First-principles data

According to r²SCAN, a small electron polaron in AgCd2GaS4 (I-42m) (remark: no self-trapped carrier was found) has an energy gain of the trapped state over the delocalized state of 0.00 eV.
At the r²SCAN level, the (10-10) surface of Fe6Ga2B (P-62m) (ending in Fe over Ga) shows a magnetization integrated within the sphere around each topmost Fe atom of 2.89 μB.
According to HSE06, the hydrogen-titanium pair (H_i–Ti_Hf) in HfZrO4 (Pc) (compositionally ordered alloy) has a (2-/3-) CTL above the VBM of 5.11 eV and a (2-/3-) CTL below the CBM of 0.47 eV.
At the r2SCAN+U level, a (100)-oriented surface of Sr3ZnCoO6 (C2/c) (top layer O, then Sr and, on the other side, top layer O, then SrZn) shows a γ_avg of 1.01 J/m^2, an occupied surface-state energy referenced to the valence band top of 0.17 eV, an energy of the lowest unoccupied surface state below the CBM of 0.40 eV and a half the trace of the mean surface stress tensor (tensile positive) of 0.7 N/m.
At the HSE06 level, the (010) surface of K2SnCl6 (P21/c) (ending in Cl over Cl, from the bulk band edges) shows an EA of 4.32 eV.
At the r²SCAN level, a (010)-oriented surface of AgInW2O8 (P2/c) (top layer 4 O, then AgIn, from the bulk band edges) shows an ionization potential (IP) of 6.28 eV.
According to r²SCAN, a (001)-oriented surface of C49 HfSi2 (top layer half a plane of HfSi2, then HfSi2) has a direction-averaged surface stress (tensile positive) of 1.7 N/m.
At the r2SCAN+U+rVV10 level, MoO(PO4) (P4/n) shows a D_calc of 4.32 g cm⁻³. In experiments on it, the density is 4.19 g/cm³ (single crystal, X-ray density, X-ray diffraction).
At the r2SCAN+rVV10 level, a neutral H vacancy in C22H24N4NiO8 (P-1) (site 2i at 0.39 0.05 0.91, H-rich) shows an unrelaxed defect formation energy of 1.95 eV and a net magnetic moment change Δμ of -1 μB.
According to HSE06, O on C's site next to a vacancy of Si in 4H-SiC (P63mc) (remark: shallow levels aren't counted) has a highest stable charge state q_max of 1 e and a minimum stable defect charge q of -2 e.
At the HSE06 level, F on O's site next to a vacancy of Hf in monoclinic HfO2 (P21/c) (remark: the host may rearrange around F_O–v_Hf(+2); a lower state of F_O–v_Hf(+2) may be missing; v_Hf(+1) can rearrange into a lower defect; the host may rearrange around v_Hf(+1); a lower state of v_Hf(+1) may be missing) shows a pairing energy (positive if bound) for (F_O–V_Hf)[2+] formed from F_O[+] + V_Hf[+] of -0.01 eV.
According to HSE06, a (111)-oriented surface of Y2CoF8 (C2/m) (top layer 2 F, then F, from the bulk band edges) has an ionization potential (IP) of 7.48 eV.
According to r²SCAN, the (001) surface of Zn2Si2SbAs3 (C2) (ending in half a plane of Sb over Zn, from the bulk band edges) has an ionization potential (IP) of 4.67 eV.
According to r2SCAN+rVV10 with HSE06 band edges, interstitial sulfur in Ba4SeS3 (Cmmm) (in the growth limit that most favours this defect) has a formation energy (charge +2, Fermi level at VBM) of 0.22 eV, a formation energy (charge +1, Fermi level at VBM) of 0.57 eV, a formation energy (charge 0, Fermi level at VBM) of 1.33 eV, a formation energy (charge -1, Fermi level at VBM) of 4.08 eV and a formation energy (charge -2, Fermi level at VBM) of 6.32 eV.
According to r2SCAN with HSE06 band edges, substitutional indium in C (Fd-3m) (in the growth limit that most favours this defect) has a formation energy with the Fermi level at midgap of 14.48 eV.
According to r²SCAN, a (01-12)-oriented surface of dolomite-type SrSn(BO3)2 (R-3) (top layer half a plane of O, then B, O, half a plane of O and SrSn) has an occupied surface-state energy referenced to the valence band top of 0.30 eV, an energy of the lowest unoccupied surface state below the CBM of 0.26 eV and a direction-averaged surface stress (tensile positive) of 0.5 N/m.